Calculated properties

Task: estimate the r²SCAN+rVV10 with HSE06 band edges result for an AlAs (110)/Ga2AsP (100) [zincblende (110)] stack (remark: not checked against measurements).
Answer: VBO (AlAs − Ga2AsP) -0.36 eV and CBO (AlAs − Ga2AsP) -0.14 eV